compound	symmetry	case	theory	remark	result	expt.
in-layer H interstitial in free-standing InSe monolayer	-	-	r²SCAN+rVV10	such values missed their lab check	(-/+) level relative to the valence band maximum 1.32 eV; (-/+) level's depth below the conduction band minimum 0.75 eV; CTL (+1/-1) w.r.t. vacuum -4.95 eV	-
β-gallium(III) oxide	-	Sr-on-Ga substitution, 4i site, CN = 6 (O), mean d = 2.00 Å	DD-RSH-CAM	a lower state may be missing; the host's gap may be too wide; this method missed its lab check	(-/0) level relative to the valence band maximum 2.09 eV; (-/0) level's depth below the conduction band minimum 3.66 eV	-
rutile germania	-	Ru-on-Ge substitution, lowest-energy structure taken separately for each charge	DD-r²SCAN	not checked against measurements	(0/+) level relative to the valence band maximum 1.45 eV; pressure coefficient of the (+1/0) transition level relative to the valence band maximum -1 meV/GPa; pressure dependence of the (+1/0) level depth below EC, d(EC − ET)/dP 53 meV/GPa	-
free-standing hexagonal BN monolayer with one N atom replaced by Ge	-	-	rev-vdW-DF2	such values missed their lab check	(0/+) level relative to the valence band maximum 0.21 eV; CTL (+1/0) w.r.t. vacuum -5.77 eV; (-/0) level relative to the valence band maximum 2.48 eV; CTL (0/-1) w.r.t. vacuum -3.49 eV	-
MgO	Fm-3m	Rh on Mg's site	HSE06 hybrid DFT	less sure for a partly filled d or f shell; the host's gap may be too narrow	(+/2+) level relative to the valence band maximum 0.66 eV; (+/2+) level's depth below the conduction band minimum 5.88 eV; (0/+) level relative to the valence band maximum 3.71 eV; (0/+) level's depth below the conduction band minimum 2.83 eV; (-/0) level relative to the valence band maximum 4.46 eV; (-/0) level's depth below the conduction band minimum 2.08 eV	-
zinc-blende cadmium sulphide	F4̄3m	P-on-S substitution	DD-RSH-CAM	a charge may not be stable; this method missed its lab check	(-/0) level relative to the valence band maximum 1.22 eV; (-/0) level's depth below the conduction band minimum 1.46 eV	CdS (P63mc): defect level above the valence band 120 meV (for P, acceptor, shallower of two levels), defect level above the valence band 120 meV (for P, acceptor, shallower of two listed levels)
C	Fd-3m	Pd on C's site	r²SCAN with HSE06 band edges	less sure for a partly filled d or f shell; a charge may not be stable; the host's gap may be too narrow	(2-/-) level relative to the valence band maximum 5.23 eV; (2-/-) level's depth below the conduction band minimum 0.07 eV	-
β-silicon nitride	-	N-on-Si antisite defect, lowest-energy structure taken separately for each charge	r2SCAN meta-GGA	not checked against measurements	(-/0) level relative to the valence band maximum 1.50 eV; pressure coefficient of the (0/-1) transition level relative to the valence band maximum 42 meV/GPa; pressure dependence of the (0/-1) level depth below EC, d(EC − ET)/dP -28 meV/GPa	-
nitrogen-on-oxygen substitutional defect in InGaZnO₄ (amorphous, low density, 5.24 g/cm³)	-	threefold O site in the pristine host, with Ga at 1.87 Å and In at 2.11 and 2.15 Å	HSE06 hybrid DFT	a learned potential made the glass; not checked against measurements, and a related check on crystals missed; one site in one model	(-/+) level relative to the valence band maximum 1.38 eV	-
one extra Ga atom in organosilicate glass (SiCOH) with a 1:1 methyl:Si ratio	-	cell average, taking the minimum-energy configuration from each cell	r2SCAN meta-GGA	not checked against measurements; the glass is a bond-switching model; inside a band	(+/2+) level relative to the valence band maximum -0.54 eV	-
an adatom of F on free-standing monolayer GeS (puckered)	-	-	r²SCAN+rVV10	such values missed their lab check	(-/+) level relative to the valence band maximum 0.81 eV; (-/+) level's depth below the conduction band minimum 1.17 eV; CTL (+1/-1) w.r.t. vacuum -4.53 eV	-
polar orthorhombic hafnia	Pca2₁	vanadium-on-Hf substitution	G₀W₀@r²SCAN + r²SCAN relaxation energies	less sure for a partly filled d or f shell; the host's gap may be too narrow; not converged with the cell's size; not checked against measurements	(0/+) level relative to the valence band maximum 2.06 eV	-